{"compound": "a-InGaZnO₄ obtained at a quenching rate of 270 K ps⁻¹", "system": "Ga atom (bonded to 4 O; 3.08 Å from the defect) (the lower in shift of 2 such) at an O vacancy holding two H (charge 0; as two H on metals; the missing O was bonded to 2 In and 2 Ga; nearest metals Ga at 1.8 Å, In at 2.1 Å, Ga at 2.4 Å, In at 2.5 Å and In at 3.6 Å)", "method": "r2SCAN", "remark": "not checked against measurements; a learned potential made the glass; with the core hole its sign may differ", "initial-state Ga 1s core-level binding energy shift relative to the Ga average in the defect-free film [eV]": 0.15, "initial-state Ga 1s core-level binding energy shift relative to the same atom in the defect-free structure [eV]": -0.08}